Calculated properties

Within DFT-r2SCAN, La8Ag2Sn (C2/m) is found to have a volume of 32 Å3/atom.
Within r2SCAN shifted to the HSE06 gap, Ba3SiN3H (Cmce) is found to have a calculated absorption onset relative to the band gap of 0.32 eV, a lowest photon energy with direct absorption coefficient α_dir ≥ 10 μm⁻¹ of 2.79 eV, a direct absorption coefficient at 589 nm of 0.00 per μm and an ideal solar conversion efficiency of a 0.5 micron thick PV cell without phonon-assisted absorption of 9.0 %.
AgPdZr2F11 (C2/m) was studied in DFT-r2SCAN, where its mean Pd spin magnetic moment including the spin polarization it induces equals 2 Bohr magnetons.
SrMg2Ni (Cmcm) was studied in DFT-r2SCAN, where its bulk elastic modulus equals 36 GPa.
PaRuPt2 (P4/mmm) was studied in DFT-r2SCAN, where its Pa-6d N(EF) per eV per Pa atom equals 0.17, its Pa-5f N(EF) per eV per Pa atom equals 0.28, its Ru-4d N(EF) per eV per Ru atom equals 1.19 and its Pt-5d N(EF) per eV per Pt atom equals 0.74.
Within DFT-r2SCAN, ScMoB2 (Amm2) is found to have a L* value of 73, a CIELAB a* of 2, a color parameter b* of 1 and a CIE 1976 a,b chroma of 3.
Within DFT-r2SCAN, Cs3Er(AsO4)2 (P-3m1) is found to have a mh* (ab plane) of 8.3 m0 and a mh* (∥ c) of 3.9 m0.
Within DFT-r2SCAN, Zr4AgN2 (Cmcm) is found to have an ε2^inter(3 eV) of 11 and an ε2^inter(5 eV) of 7.7.
Within DFT-r2SCAN, La2AuSn (P21/m) is found to have a magnetization of 0.062 T and a degree of spin polarisation at the Fermi energy of 29 %.
C16H22N8NiO10 (P-1) was studied in r2SCAN+rVV10, where its density of states effective mass for electrons equals 7.7 m0, its effective conduction band density of states (300 K) equals 5.4e+20 cm⁻³, its separation between the lowest conduction band and the next one of the same spin equals 0.07 eV, its ΔE from CBM to opposite-spin CBM equals 0.00 eV, its mh* (DOS) equals 13 m0 and its effective density of states for holes at T = 300 K equals 1.1e+21 cm⁻³.
Within r2SCAN+U shifted to the HSE06 gap, BaYMnO4 (Pnma) is found to have a refractive index along the a axis at 589 nm of 2.25, an index of refraction along b at a wavelength of 589 nm of 1.86 and a refractive index at 589 nm for light polarized along c of 2.31.
Within r2SCAN+U, layered LiFeO2 (R-3m) is found to have a volume of 9 Å3/atom.
Zr3Ag2Zn4 (P-3m1) was studied in DFT-r2SCAN, where its C11 equals 191 GPa, its C12 equals 78.2 GPa, its C13 equals 64.8 GPa, its C33 equals 214 GPa, its C44 equals 21.0 GPa and its C14 equals 23.5 GPa.
Rb4Zr3Te16 (C2/c) was studied in r2SCAN+rVV10, where its ΔEf equals -0.8 eV/atom.
Within r2SCAN+rVV10 shifted to the HSE06 gap, C13H14O4 (P-1) is found to have an index of refraction at 589 nm for light polarized 24° from the c-axis of 1.56, an index of refraction at 589 nm along a principal axis tilted 29° from b of 1.63 and a refractive index n at 31° from [100] (λ = 589 nm) of 1.69.
MnTi3Te6 (R-3) was studied in DFT-r2SCAN, where its dNN(Ti–Te) equals 2.79 Å and its dNN(Mn–Te) equals 2.84 Å.